Simulation summary

Task: estimate the DFT (r2SCAN) result for N diffusion along the Σ3 (110) twist grain boundary in bcc Mo (remark: this method missed its lab check).
Answer: segregation energy from the Mo lattice interior, most stable bulk site as reference (negative = stable segregation) -1.37 eV